When CH3OH* → CH3O* + H* on acac-precovered Rh(111) (1.9 acac/nm²) (1.57 nm² cell, acac: acetylacetonate) is calculated with optB88-vdW//rev-vdW-DF2 (remark: the same calculation in rev-vdW-DF2 missed its lab check on clean surfaces' barriers; the barrier may be too high, as the path starts above the reactants' lowest state; the clean surface's cell may differ in width), the transition-state destabilization relative to the clean surface, both energies referenced to the gas (positive = less stable) is -0.04 eV.